Calculated properties

C24H20I2N4O10 (P-1); r2SCAN+rVV10; electron effective mass at 15° from the normal to the ac plane: 3.2 m_e; effective electron mass at 19° to the a* axis: 9.3 m_e; electron effective mass me* at 9° from c: 16 m_e